Zr6MnNi [I4/mmm]
functional: DFT (r2SCAN)
formation energy: -0.03 eV atom⁻¹

SiSSe [I-4m2, No. 119]
functional: r2SCAN+D3(BJ)
cell volume per atom: 22.9 Å³ per atom

C6H4ClNO2 [P-1]
functional: HISS
calculated band gap Eg: 4.96 eV

Co7Au [Fm-3m]
functional: DFT (PBEsol)
magnetization M: 1.40 μB per atom

CsK2TlCl4 [P2/m, No. 10]
functional: DFT (PBEsol)
formation energy: -1.72 eV atom⁻¹

MoPt12 [Im-3, No. 204]
functional: DFT (r2SCAN)
DOS near EF (about ±0.4 eV): 1.065 states/eV per atom

delta-K3AlF6, +2% equibiaxial strain in (001)
functional: GW (G₀W₀@r2SCAN)
calculated band gap Eg: 10.39 eV

HfIrIn5 [P4/mmm, No. 123]
functional: HISS
DOS near EF (about ±0.2 eV): 0.334 states/eV per atom
Hill shear modulus: 38.19 GPa
E_VRH: 102.2 GPa
elastic tensor component C11: 177.8 GPa
elastic tensor component C12: 57.47 GPa
elastic tensor component C13: 79.13 GPa

IrMn7 [Fm-3m, No. 225]
functional: DFT (r2SCAN)
remark: doubtful: the cell isn't fully relaxed
DOS near EF (about ±0.2 eV): 1.264 states/eV per atom
spin polarization near EF: -8.78 %
largest atomic spin magnetic moment: 2.142 Bohr magnetons

TaNi4Al5 [P4/mmm], +0.5% biaxial strain in the (001) plane
functional: DFT (r2SCAN)
DOS near EF (about ±0.2 eV): 0.381 states/eV per atom
E(ε) − E(0): 0.250 meV/atom
mean in-plane stress σ∥ (positive = tensile): 1.044 GPa

TaNi6Cd [P4/mmm], -1% biaxial strain in the (001) plane
functional: hybrid DFT (HSE06)
DOS near EF (about ±0.2 eV): 0.307 states/eV per atom

BaYMn4P4 [P4/mmm, No. 123]
functional: DFT (r2SCAN)
DOS near EF (about ±0.2 eV): 0.393 states/eV per atom
spin polarization near EF: -2.16 %
largest atomic spin magnetic moment: 2.156 Bohr magnetons